Calculated properties

## Ba5Sb2OSe (P4/mmm)
SevenNet-0 (machine-learned potential) results
bulk modulus B0: 29 GPa